- gas-phase reaction Zr(NMe2)3(OEt) → Zr(NMe2)2(OEt) + NMe2: a collision-limit estimate on PBE0-D3(BJ) (remark: not checked against measurements) log10 of the upper-bound first-order rate constant (s⁻¹) in the high-pressure limit at 200 °C -19.2, log10 of the upper-bound first-order rate constant (s⁻¹) in the high-pressure limit at 300 °C -12.5, log10 of the upper-bound first-order rate constant (s⁻¹) in the high-pressure limit at 400 °C -7.8